DFT results

HSE06 predicts that Ba1 Mo2 O4 (No. 141) has a calculated band gap of 2.54 eV.
PBEsol+DMFT gives V3CuN (Pm-3m) (on the lattice of Co3CuN) a largest lasting moment of a d shell in the paramagnet of 0.252 μB, a largest instantaneous moment of a d shell of 1.842 μB and a mass enhancement of the quasiparticles of 1.348.
BEEF-vdW predicts that Ag1 Cu4 Ni2 Ru1 (No. 166) (remark: doubtful: it includes the strain energy of another functional's geometry) has an energy of formation of 0.25 eV/atom.
HISS+SOC predicts that C2 Cr1 N2 Ti3 (No. 156) has a calculated band gap of 0.00 eV.
rev-vdW-DF2 gives Al2 Ga1 Se3 (No. 12) an energy of formation of -0.67 eV/atom.
SG4 gives Al4 Hf2 Zr1 (No. 139) a reflectance at 589 nm of 50.39 %, a refractive index at 589 nm of 3.382, an extinction coefficient at 589 nm of 2.840, a refractive index at 193 nm of 1.447 and an extinction coefficient at 193 nm of 2.656.
HSE06 gives Ag4 Br5 Cu1 (No. 160) a volume of 29.5 Å³/atom.
HSE06+D3(BJ) predicts that C10H4Cl5NO2S (No. 2) (-3% strain along [001], no Poisson relaxation) has a mean electron mass of 3.72 m_e.
PET-MAD-S 1.6 (machine-learned potential) gives Mg4 S10 Se1 Te1 (No. 2) a volume of 21.5 Å³/atom.
HSE06 gives C6H12N2Te4Sn (C2/c) a calculated band gap of 2.17 eV.
r2SCAN gives NdCuIn3 (I4mm) a density of states within about 0.2 eV of the Fermi level of 1.089 states/eV per atom, a spin polarisation near the Fermi level of 68.65 % and a largest spin moment on one atom of 2.978 μB.
r2SCAN predicts that Bi3 Ca8 O2 P1 (No. 38) has a hole mass (harmonic mean over directions) of 0.272 m_e.
HSEsol predicts that S1 Te3 Zn4 (No. 160) has a calculated band gap of 1.30 eV.
PET-OMAD-S (machine-learned potential) gives rocksalt InP (No. 225) a shear modulus (Hill average) of 37.85 GPa, a Young's modulus (Hill average) of 98.11 GPa, an elastic constant C11 of 171.4 GPa, an elastic constant C12 of 34.64 GPa, an elastic constant C44 of 24.91 GPa and a Poisson's ratio (Hill average) of 0.296. Experimentally, InP (F-43m) has a shear modulus of 33 GPa, a Young's modulus of 95 GPa (polycrystal) and a Poisson's ratio of 0.36.
AM05 gives Ge1 Sn1 V6 (No. 200) (at 6 GPa) a volume of 13.5 Å³/atom.
rev-vdW-DF2 gives Hf1 Mo3 Se2 Te6 (No. 156) (+2.4% axial strain in the [0001] direction) a density of states within about 0.4 eV of the Fermi level of 0.291 states/eV per atom.
r2SCAN-L gives TaVO4 (Pmc21) a largest spin moment on one atom of 1.795 μB.
RPA@r2SCAN predicts that Al3 Rh1 (No. 194) has an energy of formation of -0.66 eV/atom.
GFN1-xTB (tight binding) gives Pd7Cd (Fm-3m) (+1.2% biaxial strain in the (110) plane) a volume of 16.1 Å³/atom.
HSE06 predicts that Mn3 N1 (No. 182) has a net moment of 2.24 μB/atom.
mBJ predicts that α-O (No. 12) has a net moment of 1.00 μB/atom.
mBEEF gives Sr2OsRhO6 (R-3) a net moment of 0.30 μB/atom.
r2SCAN predicts that Ti2InN MAX phase ((10-10) in-plane biaxial strain of +1.6%) has a density of states within about 0.2 eV of the Fermi level of 0.533 states/eV per atom, an energy relative to the unstrained cell of 6.622 meV/atom and a mean in-plane stress, positive in tension of 4.768 GPa.
PET-OMat-S (machine-learned potential) gives Fe3 Pd4 (No. 12) a volume of 14.1 Å³/atom.